Simulation summary

a-InGaO (In:Ga = 1:5), O atom (bonded to 3 Ga; 3.24 Å from the defect) at an O vacancy (charge +2; the missing O was bonded to 3 Ga; nearest metals Ga at 1.6 Å, Ga at 2.4 Å, Ga at 3.1 Å, In at 3.3 Å and Ga at 3.6 Å); LAK on r2SCAN geometries (remark: such values missed their lab check; a learned potential made the glass; includes a lasting rearrangement of the glass); ¹⁷O quadrupolar coupling constant C_Q: 5.97 MHz
H at an interstitial site in amorphous In-Ga-Zn oxide (In:Ga:Zn = 2:1:2 at. ratio), simulation cell of 161 atoms, sample ID 2; DD-PBE0 + transition-state theory with r2SCAN prefactors (remark: a learned potential made the glass; the activation energy is too high, to judge by measurements); base-10 logarithm of the defect diffusivity in cm²/s at 100 °C in the +1 charge state: -20.7; base-10 logarithm of the defect diffusivity in cm²/s at 200 °C in the +1 charge state: -16.5; base-10 logarithm of the defect diffusivity in cm²/s at 300 °C in the +1 charge state: -13.7; base-10 logarithm of the defect diffusivity in cm²/s at 400 °C in the +1 charge state: -11.7
reaction Ta(CH3)3Cl2(g) + (CH3)2NNH2(g) → TaN(s) + HCN(g) + H2(g) + 4 CH3(g) + 2 HCl(g); r2SCAN+rVV10//rev-vdW-DF2 (remark: this method missed its lab check, putting depositions too far uphill); ZPE-uncorrected reaction energy (electronic energies only): 6.58 eV; ΔG at 200 °C with each gas at 1 bar: 1.75 eV; ΔG at 300 °C with each gas at 1 bar: 0.93 eV; ΔG at 400 °C with each gas at 1 bar: 0.11 eV
polar o-phase (Pca21) Hf$_{0.5}$Zr$_{0.5}$O$_2$ (011) film with 8 layers of metal ions and vacuum on both sides, 1 H$_2$O adsorbed per side and 1 H⁺ moved to the negative side from the positive side for every 37 Å², alternately stacked Hf and Zr planes, polar direction parallel to c; r2SCAN+rVV10 (remark: not checked against measurements; the bare film is only metastable); reaction energy per cell of the bare film taking up H$_2$O (negative when exothermic): -4.723 eV